DFT results

1. TmH2Br in R-3m: r²SCAN+rVV10 shortest Tm–H bond length 2.12 angstrom, shortest Tm–Br bond length 2.85 angstrom
2. orthorhombic ZrGaSb in No. 43: r²SCAN shortest Zr–Ga bond length 2.86 angstrom, shortest Ga–Sb bond length 2.88 angstrom
3. monoclinic Y2Rh3Al9 in No. 15: r²SCAN shortest Rh–Al bond length 2.54 angstrom, shortest Y–Al bond length 3.01 angstrom
4. tetragonal Cu5AuZn4 in No. 123: r²SCAN shortest Cu–Zn bond length 2.51 angstrom, shortest Cu–Au bond length 2.68 angstrom
5. monoclinic NaCrPuO6 in No. 15: r²SCAN+U shortest Cr–O bond length 1.63 angstrom, shortest Pu–O bond length 1.79 angstrom, shortest Na–O bond length 2.33 angstrom
6. triclinic C24H38N4NiO4P2S4 in No. 2: r²SCAN+rVV10 shortest N–Ni bond length 2.07 angstrom
7. K2Ag2PbF6 in C2/m: r²SCAN shortest Ag–F bond length 2.17 angstrom, shortest Pb–F bond length 2.43 angstrom, shortest K–F bond length 2.61 angstrom
8. CuS2O6F2 in P-1: r²SCAN+U+rVV10 shortest S–O bond length 1.43 angstrom, shortest S–F bond length 1.56 angstrom, shortest Cu–O bond length 1.97 angstrom
9. La7Ir5 in C2/m: r²SCAN shortest La–Ir bond length 2.88 angstrom
10. Mn3Fe3Ge2 in P-6m2: r²SCAN closest Fe–Fe contact distance 2.54 angstrom, closest Mn–Mn contact distance 2.62 angstrom, shortest Fe–Ge bond length 2.63 angstrom, shortest Mn–Ge bond length 2.63 angstrom
11. cubic Fe4RhPt in No. 216: r²SCAN closest Fe–Fe contact distance 2.38 angstrom, shortest Fe–Pt bond length 2.80 angstrom, shortest Fe–Rh bond length 2.80 angstrom
12. orthorhombic Ca2Ni5Cu5 in No. 47: r²SCAN shortest Ni–Cu bond length 2.42 angstrom, closest Cu–Cu contact distance 2.47 angstrom, shortest Ca–Cu bond length 2.81 angstrom
13. monoclinic FrCl4 in No. 14: r²SCAN+rVV10 closest Cl–Cl contact distance 2.10 angstrom, shortest Fr–Cl bond length 3.48 angstrom
14. orthorhombic SnTe3 in No. 63: r²SCAN+rVV10 shortest Sn–Te bond length 3.07 angstrom, closest Te–Te contact distance 3.08 angstrom
15. YGa3 in R-3m: r²SCAN closest Ga–Ga contact distance 2.64 angstrom, shortest Y–Ga bond length 3.00 angstrom
16. orthorhombic YFeAl2 in No. 63: r²SCAN shortest Fe–Al bond length 2.53 angstrom, shortest Y–Fe bond length 2.89 angstrom
17. C2H6CuISe in P21/c: r²SCAN+rVV10 shortest C–H bond length 1.09 angstrom, shortest C–Se bond length 1.95 angstrom, shortest Cu–Se bond length 2.42 angstrom, shortest Cu–I bond length 2.58 angstrom
18. orthorhombic BaAgCmSe3 in No. 63: r²SCAN+rVV10 shortest Ag–Se bond length 2.62 angstrom, shortest Cm–Se bond length 2.93 angstrom, shortest Ba–Se bond length 3.23 angstrom
19. CmO(OH) in P21/m: r²SCAN shortest O–H bond length 0.96 angstrom, shortest Cm–O bond length 2.34 angstrom
20. tetragonal TiMn2Ga4 in No. 139: r²SCAN closest Ga–Ga contact distance 2.54 angstrom, closest Mn–Mn contact distance 2.57 angstrom, shortest Ti–Ga bond length 2.68 angstrom
21. Sr5IrAu in C2/c: r²SCAN shortest Sr–Ir bond length 2.87 angstrom, shortest Sr–Au bond length 3.10 angstrom
22. monoclinic MnTi4Se8 in No. 12: r²SCAN shortest Ti–Se bond length 2.53 angstrom, shortest Mn–Se bond length 2.64 angstrom
23. Ce3Si2S8Cl in C2/c: r²SCAN shortest Si–S bond length 2.11 angstrom, shortest Ce–S bond length 2.89 angstrom, shortest Ce–Cl bond length 2.92 angstrom
24. monoclinic Y4SnSeS2 in No. 10: r²SCAN shortest Y–S bond length 2.81 angstrom, shortest Y–Se bond length 2.94 angstrom, shortest Y–Sn bond length 2.96 angstrom